Calculated properties

At the hybrid DFT (HSE06) level, the complex formed by a missing O atom and a N-for-O substitution in ordered Hf₀.₅Zr₀.₅O₂ (Pc, No. 7) (chemically ordered alloy, most stable configuration at every charge state) (remark: the supercell may bias an open shell's anisotropy; its two charges lie on unlike sites or axes; a charge isn't stable at this strain; not checked against measurements) shows a transition level above the valence band top at +2% biaxial strain in the (001) plane (0/-1) of 3.956 eV.